Calculated properties

Calculations on an O atom (neighbours Zn at 2.08 Å (which has 4 O), In at 2.11 Å (5 O), In at 2.23 Å (6 O), In at 2.25 Å (5 O)) in amorphous In-Zn oxide (In:Zn = 1:1) (defect-free, quenched sample 2, 1 eV broadening, energy scale calibrated to ZnO's measured peak) with r2SCAN with half a core hole (remark: not checked against measurements; a learned potential made the glass) yield an oxygen K-edge photoabsorption cross section at peak 1 of 3 of 1.10 Mb, a X-ray absorption cross-section σ at the 2nd of 3 O K-edge peaks of 0.92 Mb and an O K-edge XAS peak height (absolute cross section, 3rd of 3 peaks) of 0.55 Mb.
Calculations on an O atom (neighbours Zn at 1.91 Å (which has 4 O), Zn at 2.06 Å (5 O), In at 2.15 Å (5 O), In at 2.35 Å (6 O); 1.79 Å from the defect) at an O vacancy (charge +2; the missing O was bonded to 1 In, 1 Ga and 1 Zn; nearest metals In at 2.1 Å, Ga at 2.3 Å, Zn at 2.4 Å, In at 3.0 Å and In at 3.4 Å) in amorphous InGaZnO4 (1 eV broadening, energy scale calibrated to ZnO's measured peak) with LAK with a full core hole on r2SCAN geometries (remark: not checked against measurements; a learned potential made the glass) yield an oxygen K-edge photoabsorption cross section at peak 1 of 3 of 0.95 Mb, a X-ray absorption cross-section σ at the 2nd of 3 O K-edge peaks of 0.78 Mb and an O K-edge XAS peak height (absolute cross section, 3rd of 3 peaks) of 0.47 Mb.
Calculations on an O atom (neighbours Zn at 2.01 Å (which has 4 O), Zn at 2.02 Å (4 O), Zn at 2.05 Å (4 O), Zn at 2.07 Å (4 O); 1.93 Å from the defect) at an O vacancy (charge +2; the missing O was bonded to 4 Zn; nearest metals Zn at 2.0 Å, Zn at 2.1 Å, Zn at 2.2 Å, Zn at 2.8 Å and Zn at 3.3 Å) in amorphous oxide with a metal composition of In:Ga:Zn = 1:1:4 (1 eV broadening, energies calibrated against the measured ZnO peak) with LAK with a full core hole on r2SCAN geometries (remark: not checked against measurements; a learned potential made the glass) yield an oxygen K-edge photoabsorption cross section at peak 1 of 3 of 1.21 Mb, a X-ray absorption cross-section σ at the 2nd of 3 O K-edge peaks of 0.57 Mb and an O K-edge XAS peak height (absolute cross section, 3rd of 3 peaks) of 0.55 Mb.
Calculations on an O atom (neighbours Zn at 1.85 Å (which has 3 O), Zn at 2.01 Å (4 O), Zn at 2.02 Å (4 O), In at 2.24 Å (6 O)) in amorphous In-Ga-Zn oxide (In:Ga:Zn = 1:1:2) (defect-free, quenched sample 1, 1 eV broadening, energy scale calibrated to ZnO's measured peak) with r2SCAN with half a core hole (remark: not checked against measurements; a learned potential made the glass) yield an oxygen K-edge photoabsorption cross section at peak 1 of 3 of 1.00 Mb, a X-ray absorption cross-section σ at the 2nd of 3 O K-edge peaks of 0.85 Mb and an O K-edge XAS peak height (absolute cross section, 3rd of 3 peaks) of 0.91 Mb.